{"formula": "Cs₂LaF₅(101)", "sg": "No. 62", "xc": "r²SCAN", "surface energy per unit area [J m⁻²]": 0.26}
{"formula": "Ti₆Fe₄GeC₆As", "sg": "No. 25", "case": "double counting: fixed, bands: r2scan, kelvin: 600", "xc": "r2SCAN+DMFT at 600 K with a fixed double counting", "magnetic-ion contribution to the states at the poorer edge of the DMFT gap (0 if there is no gap or a wide band sets it) [%]": 0.00}